1. Ho2O2Te (I4/mmm): r2SCAN, on the structure from r2SCAN ε_∞ (r2SCAN) 6.36